Calculated properties

rev-vdW-DF2 with HSE06 band edges run on zinc-blende aluminum antimonide, hafnium-for-aluminum substitution, with the pure elements as reservoirs (remark: not checked against measurements) finished: formation energy with Fermi level in mid gap = 1.66 eV, most stable charge with Fermi level in mid gap = 1 e
transition-state theory on optB88-vdW//r²SCAN+rVV10 run on SiO2 (amorphous, dried, strained exposed Si, 1.4 free OH/nm²), reaction BuSH → SBu* + H* (by S-H scission, opening one of the surface's Si-O bonds; BuSH = butanethiol), 1.45 nm² cell, gas at 10 Pa (remark: r2SCAN+rVV10 missed its lab check on sticking probabilities; one patch of a glass that a learned potential made; the product can fall back, so it assumes a further step that takes 1 s; the slab has a lower form) finished: log10 of the net rate per site in s⁻¹, ignoring competing reactions (150 °C) = 4.4, log10 of the net rate per site in s⁻¹, ignoring competing reactions (250 °C) = 4.2, log10 of the net rate per site in s⁻¹, ignoring competing reactions (350 °C) = 1.7, log10 of the net rate per site in s⁻¹, ignoring competing reactions (450 °C) = -0.4
r2SCAN run on Si on Al's site in a stack of amorphous Al2O3 between TiN(001) electrodes with 5.2 more O per nm², 2.2 Å from the electrode's outer plane at interface 1, at a site bonded to 1 N + 5 O, 8.6×10¹³ per cm² (remark: one site in one model) finished: number of Bader electrons that the electrode gains from the defect = 0.35, length of the Si atom's shortest bond, to O = 1.71 Å, Bader charge of the Si atom = 3.28 e
r²SCAN+rVV10 run on a-Al2O3 (7.2 OH/nm²), Mo(CO)6 adsorbed on a full inhibitor layer of aniline (bound by aniline + OH* → C6H6N* + H2O; 4.5 per nm²), less one molecule per cell,, 1.11 nm² cell (remark: one patch of a glass that a learned potential made; the slab has a lower form) finished: shortest distance from the molecule's O to an inhibitor's H = 2.48 Å, height of the precursor's Mo above the undisturbed layer's top heavy atom = 2.5 Å, net Bader charge of the adsorbed molecule = -0.03 e
RPBE ΔSCF on r²SCAN+rVV10 geometries run on bare Mo(110), surface Mo atom (bonded to 10 Mo, and to N and C of the adsorbate; level with the adsorbate-free surface's top heavy atom; one of 2 alike) beside intact adsorbed 1,3-dimethylimidazol-2-ylidene, coverage 0.89 per nm² (remark: its lab check passed, but had no case like this) finished: core-level Mo 3d5/2 binding energy (from the Fermi level, calibrated to one measured line) = 227.95 eV, core-level Mo 3d5/2 binding-energy shift (relative to the substrate's own line) = 0.06 eV
r2SCAN run on amorphous In-Ga-Zn oxide (In:Ga:Zn = 1:3:2), O atom (bonded to 1 In and 2 Ga; 1.89 Å from the defect) at interstitial H (charge -1; as a hydroxyl; nearest metals Zn at 2.6 Å, Ga at 2.6 Å, Ga at 2.7 Å, In at 3.3 Å and In at 3.3 Å) (remark: such values missed their lab check; a learned potential made the glass; metals trap two of the electrons, and in HSE06 such forms are almost never as stable as charge +1) finished: quadrupole coupling C_Q of ¹⁷O = 3.39 MHz, field-gradient asymmetry η = 0.41
r²SCAN-D4/SMD//B3LYP-D4 run on breaking of the silicon-silicon bond in Si(OH)F2-SiH3 (a molecular model of silicon) by liquid water, 3 further explicit waters, in pure water, associative path (remark: this method missed its lab check) finished: Gibbs energy barrier at 25 °C (largest rise from the reactants or any minimum reached first) = 84.3 kJ/mol, log10 of the Eyring rate per bond in s⁻¹ (25 °C, in pure water) = -2.0
scalar-relativistic r²SCAN run on free pair of neutral fluorine and tellurium atoms, lowest electronic state found, classical scattering by the repulsive part of the potential, by centre-of-mass energy (remark: not checked against measurements) finished: momentum-transfer cross section (at 100 eV) = 3.24 Å², momentum-transfer cross section (at 300 eV) = 1.98 Å², momentum-transfer cross section (at 1000 eV) = 0.967 Å², momentum-transfer cross section (at 3000 eV) = 0.450 Å²
r²SCAN+rVV10 run on tetragonal (P42/nmc) ZrO2 with Gd on 6.25% of the cation sites, Ti on 3.12% of the cation sites and compensating vacancies on 1.56% of the O sites, stress-free, one quasi-random Zr29Gd2TiO63 cell finished: mean Bader charge of Gd = 2.23 e, mean Bader charge of Zr = 2.69 e, mean Bader charge of Ti = 2.32 e, mean Bader charge of O = -1.35 e
RPBE + transition-state theory with r²SCAN vibrations run on vanadium disilicide (VSi2) (space group P6_222, hexagonal), stoichiometric crystal (remark: the same calculation in r2SCAN missed its lab check on diffusion in compounds; leaves out a mechanism that could be faster; a lower path may exist) finished: Arrhenius activation energy at 300 °C of the net-transport (not tracer) diffusivity of whole formula units (in the basal plane) = 6.44 eV, log10 of the net-transport (not tracer) diffusivity of whole formula units in cm²/s at 100 °C (in the basal plane) = -85.0, log10 of the net-transport (not tracer) diffusivity of whole formula units in cm²/s at 300 °C (in the basal plane) = -54.7, log10 of the net-transport (not tracer) diffusivity of whole formula units in cm²/s at 400 °C (in the basal plane) = -46.3
rev-vdW-DF2 run on CH3CHOH(ads) on Ir(111) finished: shortest bond from adsorbate C to surface Ir = 2.10 Å, shortest bond from adsorbate O to surface Ir = 2.23 Å, C-H bond length within the adsorbate = 1.10 Å, C-C bond length within the adsorbate = 1.51 Å, C-O bond length within the adsorbate = 1.49 Å, O-H bond length within the adsorbate = 0.98 Å
rev-vdW-DF2 run on CH2CH2CH2CH2CH2CH ring adsorbed on the silicon-terminated (10-11) face of hexagonal MoSi2 finished: shortest bond from adsorbate C to surface Si = 1.94 Å, longest C-C bond length within the adsorbate = 1.54 Å
optB88-vdW//rev-vdW-DF2 run on acac ligand loss from Al(C2H5)2(acac)* to give Al(C2H5)2* and acac* on CoAl(110) with Al/Co termination, acac: acetylacetonate (remark: this method puts whole depositions too far uphill; the program warned about an electronic state) finished: reaction energy (each species adsorbed separately) = 0.56 eV
HSE06 on r²SCAN geometries run on a-InGaZnO4 cooled at a rate of 3 × 10¹² K/s, Ga atom (neighbours O at 1.82, 1.83, 1.84 and 1.86 Å; nearest metal Ga at 3.04 Å; 2.51 Å from the defect) at interstitial H (charge 0; as H on metal; nearest metals Zn at 1.7 Å, In at 2.4 Å, Ga at 2.5 Å, Ga at 2.6 Å and In at 3.0 Å) (remark: a learned potential made the glass; this method's Ga and In couplings were 30 to 70% too small in two measured radicals; the isotropic part lacks core polarization; this form is never the stable one in HSE06) finished: isotropic ⁶⁹Ga hyperfine coupling = -23.2 MHz, principal ⁶⁹Ga hyperfine value (smallest in size) = -23.0 MHz, principal ⁶⁹Ga hyperfine value (middle in size) = -23.3 MHz, principal ⁶⁹Ga hyperfine value (largest in size) = -23.4 MHz
PW6B95-D3(BJ)//ωB97X-D3(BJ) run on intermediate in the insertion reaction MoOCl3 + SiCl2 → MoO(SiCl3)Cl2 in the gas phase, doublet, with both the old and the new bonds (remark: not checked against measurements) finished: enthalpy at 298 K relative to the separated reactants = -128.5 kJ/mol
r²SCAN on r²SCAN+rVV10 geometries run on bare Cu(110) surface, surface Cu atom (bonded to 12 Cu; 2.5 Å below the surface's top heavy atom; one of 12 alike) finished: Bader charge of Cu (ground state) = 0.02 e, Bader charge of Cu (with the core hole, counting its charge) = 0.55 e